According to HISS, Cu3Au-type Pt3Ni (remark: doubtful) has a frequency of the lowest Γ-point optical mode (negative values denote imaginary frequencies) of 120.8 cm^-1.